Computed values

## scission of surface-bound RhCl(PF$_3$) into surface-bound RhCl and PF$_3$ on the Al/Rh termination of RhAl(110)
RPBE//rev-vdW-DF2 results
remark: this method puts whole depositions too far uphill
surface reaction energy ΔE, each adsorbate in its own cell: 0.27 eV

## RhCl(CO)$_2$_ads + H_ads → Rh(CO)$_2$_ads + HCl_ads over MnP-type RhSi(011) with Si termination (cell axes b < a < c)
rev-vdW-DF2 results
remark: this method puts whole depositions too far uphill
surface reaction energy ΔE, each adsorbate in its own cell: 0.68 eV

## the reaction cyclo[C(CHC)CH(O)CHCCCH]* → cyclo[C(CH)CH(O)CHCCCH]* + C* on Ru(10-11)
optB88-vdW//rev-vdW-DF2 results
remark: not checked against measurements
surface reaction energy ΔE, each adsorbate in its own cell: -0.27 eV

## reaction Ti(N(CH3)2)(NH)* → Ti(HN(CH3)2)N* on N/Ti-terminated TiN(100)
rev-vdW-DF2 results
remark: this method puts whole depositions too far uphill
surface reaction energy ΔE, each adsorbate in its own cell: 1.18 eV

## reaction Ir(Me-amd)(CO)2* → Ir(Me-amd)(CO)* + CO* on Ir(111), Me-amd: N,N'-dimethylacetamidinate
rev-vdW-DF2 results
remark: this method puts whole depositions too far uphill
surface reaction energy ΔE, each adsorbate in its own cell: -0.36 eV

## a-Si$_2$N$_2$O with NH$_2$, OH and NH surface densities of 1.7, 3.4 and 3.4 nm⁻², reaction O-H* + GeCl4 → O-GeCl3* + HCl, 1.18 nm² of surface per supercell
ωB97M-V//r2SCAN+rVV10 results
remark: not checked against measurements; its edge-sharing tetrahedra may be unusually reactive; one patch of a glass that a learned potential made; the slab has a lower form
ΔE$_{rxn}$ (separated reactants → separated products): -0.18 eV

## the reaction HF* → F* + H* on W(110)
rev-vdW-DF2 results
remark: not checked against measurements
surface reaction energy ΔE, each adsorbate in its own cell: -1.61 eV

## hydrogenated amorphous silicon carbonitride (SiCN:H) with 39% H (modelled as Si36N22C28H54), reaction Si-C + HF → Si-F + H-C of one molecule with one Si-C bond, mean over 3 typical bonds
rev-vdW-DF2 on r2SCAN+rVV10 geometries results
remark: the same calculation in r2SCAN+rVV10 missed its lab check on reaction energies; the glass is a bond-switching model
net reaction energy E$_{rxn}$ (reference: molecule in vacuum and empty glass matrix, negative values favorable): -0.16 eV

## amorphous Si$_3$N$_4$ with F and NH surface densities of 4.3 and 4.3 nm⁻², respectively, etch step (*N)3SiF + HF(g) → (*N)2SiF2 + *NH (HF breaking the Si-N back bond), Si center, neighbors before reaction F (1.58 Å), N (1.73 Å), N (1.77 Å) and N (1.80 Å), scission of the 1.80 Å bond, 1.16 nm² cell
rev-vdW-DF2//r2SCAN+rVV10 results
remark: not checked against measurements; its edge-sharing tetrahedra may be unusually reactive; one patch of a glass that a learned potential made; one site of one small amorphous model; the surface is metastable, as it has a lower form
product energy relative to the separated reactants: -1.81 eV

## surface reaction MoF$_5$_ads → MoF$_4$_ads + F_ads on Mo(110) with 23.2 × 10¹⁴ cm⁻² of preadsorbed B, slab area 1.12 × 10⁻¹⁴ cm² per cell
r2SCAN+rVV10//rev-vdW-DF2 results
remark: this method puts whole depositions too far uphill; a ligand has nearly left the adsorbed molecule; an adsorbed state may be short-lived
surface reaction energy ΔE, each adsorbate in its own cell: -1.37 eV

## surface decomposition of TaCl$_3$* to TaCl$_2$* + Cl* on the Si termination of TaSi$_2$(10$\bar{1}$2)
r2SCAN+rVV10//rev-vdW-DF2 results
remark: this method puts whole depositions too far uphill; the surface itself rearranges
surface reaction energy ΔE, each adsorbate in its own cell: 0.01 eV

## amorphous SiO2 with 4.1 OH per nm², reaction O-H* + Ru(PhEt)(Et-chd) → O-Ru(PhEt)(Et-chd·H)* (Ru(PhEt)(Et-chd) = (1-ethyl-1,4-cyclohexadiene)(ethylbenzene)ruthenium) at a full inhibitor layer of (dimethylamino)trimethylsilane (bound by SiMe3(NMe2) + H* → SiC3H9* + C2H7N; 2.8 per nm²), less one molecule per cell,, 1.45 nm² cell
HSE06-D3(BJ)//r2SCAN+rVV10 results
remark: not checked against measurements; one patch of a glass that a learned potential made; the slab has a lower form
ΔE, separated reactants → adsorbed products: -0.01 eV

## CHOH* decomposition to CH* + OH* on an Ni-terminated δ-Ni$_2$Si(100) slab with axes labelled so that b < a < c
RPBE//rev-vdW-DF2 results
remark: not checked against measurements
surface reaction energy ΔE, each adsorbate in its own cell: -0.49 eV

## Cu2O(100) with 5.6 bridging OH per nm² (a model of copper's native oxide), reaction O-H* + MoOF4 → O-MoOF3* + HF, 1.43 nm² cell
r2SCAN+rVV10 results
remark: not checked against measurements
ΔE, separated reactants → adsorbed products: -1.53 eV
ΔE$_{rxn}$ (separated reactants → separated products): -0.96 eV
desorption energy of the gaseous by-product: 0.57 eV

## surface reaction H$_2$* → 2 H* over the Si-terminated (111) plane of NiSi$_2$
RPBE//rev-vdW-DF2 results
remark: not checked against measurements
surface reaction energy ΔE, each adsorbate in its own cell: -0.45 eV

## Sc(CH$_3$CH(CH$_2$)CH$_3$)I2* + H* → ScI$_2$* + CH$_3$CH(CH$_3$)CH$_3$* on the Al/Sc-terminated Al$_3$Sc(111) surface
rev-vdW-DF2 results
remark: this method puts whole depositions too far uphill
surface reaction energy ΔE, each adsorbate in its own cell: 0.09 eV

## the reaction CH3* → CH2* + H* on Hf/N-terminated HfN(100)
rev-vdW-DF2 results
remark: not checked against measurements; the program warned about an electronic state
surface reaction energy ΔE, each adsorbate in its own cell: 0.74 eV

## reaction Mo((CH3)3CN)2(N(CH3)2)* → Mo((CH3)3CN)2* + N(CH3)2* on Si-terminated hexagonal MoSi2(10-11)
optB88-vdW//rev-vdW-DF2 results
remark: this method puts whole depositions too far uphill
surface reaction energy ΔE, each adsorbate in its own cell: -0.39 eV

## hydrogenated amorphous silicon carbide (SiC:H) with 42% H (modelled as Si40C44H60), reaction Si-H + H2 → Si-H + H2 of one molecule with one Si-H bond, at one 1.47 Å bond picked for a low transition state, with the attacked Si bonded to 1 H and 3 C, and the leaving H to 1 Si
PBE0-D3(BJ) on r2SCAN+rVV10 geometries results
remark: the same calculation in r2SCAN+rVV10 missed its lab check on reaction energies; the glass is a bond-switching model; an exchange, so it measures only a rearrangement of the glass
ΔE$_r$ (free gas + empty glass → reacted glass + free gaseous byproduct, < 0 if favorable): 0.00 eV

## AlN(0001) with every outermost Al atom capped, 75% by NH$_2$ and 25% by NH$_3$, reaction N-H* + Hf(NEtMe)4 → N-Hf(NEtMe)3* + HNEtMe (Hf(NEtMe)4 = tetrakis(ethylmethylamido)hafnium), 1.00 nm² of surface per supercell
rev-vdW-DF2//r2SCAN+rVV10 results
remark: not checked against measurements; the polar slab has an unscreened field
ΔE, separated reactants → adsorbed products: 0.05 eV
ΔE$_{rxn}$ (separated reactants → separated products): 0.38 eV
reaction energy between isolated reactants and isolated products, surface annealed: -1.06 eV
desorption energy of the gaseous by-product: 0.33 eV

## a-Al$_2$O$_3$ slab with 7.2 surface OH per nm², reaction [C4H4N]* + MoCl5 → Cl* + [C4H4N]MoCl4 at a full inhibitor layer of pyrrole (bound by pyrrole + OH* → C4H4N* + H2O; 2.7 per nm²), 1.11 nm² of surface per supercell
r2SCAN+rVV10 results
remark: not checked against measurements; one patch of a glass that a learned potential made; the slab has a lower form
ΔE, separated reactants → adsorbed products: -0.03 eV
ΔE$_{rxn}$ (separated reactants → separated products): 0.17 eV

## loss of one Cl atom from adsorbed Al(C$_2$H$_5$)Cl to the surface, forming Al(C$_2$H$_5$)* and Cl*, on Al-terminated CuAl$_2$(001) (θ phase)
r2SCAN+rVV10//rev-vdW-DF2 results
remark: this method puts whole depositions too far uphill
surface reaction energy ΔE, each adsorbate in its own cell: 0.22 eV

## clean Cu(111), reaction HfCp2Cl2 → Hf(C5H5)2Cl* + Cl* (HfCp2Cl2 = dichlorobis(cyclopentadienyl)hafnium) at a full inhibitor layer of aniline (bound by aniline → C6H6N* + ½ H2; 5.4 per nm²), less one molecule per cell,, 1.48 nm² of surface per supercell
r2SCAN+rVV10 results
remark: not checked against measurements; a product has no bond to the surface, and might desorb; a surface atom is drawn up, over an unknown barrier
ΔE, separated reactants → adsorbed products: 1.53 eV

## reaction Al(CH3CH(CH2)CH3)2(N(CH3)2)* → Al(CH3CH(CH2)CH3)(N(CH3)2)* + CH3CH(CH2)CH3* on Al-terminated γ-TiAl(110)
optB88-vdW//rev-vdW-DF2 results
remark: this method puts whole depositions too far uphill
surface reaction energy ΔE, each adsorbate in its own cell: -0.25 eV